Computed values

1. WSSe bilayer sliding from AbA BcB to AbA CaC stacking, lower layer Se-W-S and upper layer S-W-Se from the bottom, at -4% biaxial strain, sites lettered from the bottom, anions in capitals: HSE06-D3(BJ) on r²SCAN+rVV10 geometries (remark: not checked against measurements) change in the electrostatic potential step (top vacuum minus bottom vacuum) 93.7 mV, half the magnitude of the change in 2D out-of-plane polarization on switching 0.415 pC/m
2. a bilayer of BiTeCl (Te-Bi-Cl from the bottom) sliding from AbC AcB to AbC BaC stacking, sites lettered from the bottom, anions in capitals: HSE06-D3(BJ) on r²SCAN+rVV10 geometries (remark: not checked against measurements) change in the electrostatic potential step (top vacuum minus bottom vacuum) 56.8 mV, half the magnitude of the change in 2D out-of-plane polarization on switching 0.252 pC/m
3. 180°-rotated stack of monolayer MgBr$_2$ on monolayer GaSe sliding from AbbA BaC registry to AbbA CbA registry, sites lettered from the bottom, anions in capitals, strained to a common lattice: HSE06-D3(BJ) on r²SCAN+rVV10 geometries (remark: not checked against measurements) change in the electrostatic potential step (top vacuum minus bottom vacuum) 16.5 mV, half the magnitude of the change in 2D out-of-plane polarization on switching 0.073 pC/m